Computed values

Q: What does r2SCAN give for Pb3ZrSn2O9 (space group Cmmm, orthorhombic)?
A: The ΔHf is -1.93 eV/atom.

Task: estimate the MACE-MPA-0 (machine-learned potential) result for Co4InBi (space group P-6m2, hexagonal).
Answer: ΔHf 0.39 eV/atom

Task: estimate the r2SCAN+D3(BJ) result for HfPtS4 (space group P2/m, monoclinic).
Answer: ΔHf -1.11 eV/atom

Task: estimate the SevenNet-l3i5 (machine-learned potential) result for Sc2SnO5 (space group Pnma).
Answer: ΔHf -2.66 eV/atom

Task: estimate the PBE+D3(BJ) result for VTaSe4 (space group P-6m2, hexagonal).
Answer: ΔHf -0.74 eV/atom

Task: estimate the r2SCAN result for CrNbSe4 (space group Cmmm, orthorhombic) (remark: doubtful: it includes the strain energy of another functional's geometry).
Answer: ΔHf -0.65 eV/atom

Task: estimate the LDA result for Mo6CaS8 (space group R-3).
Answer: ΔHf -1.16 eV/atom

Q: What does PBE give for HfTiGe2 (space group Cmmm) (remark: doubtful: it includes the strain energy of another functional's geometry)?
A: The ΔHf is -0.43 eV/atom.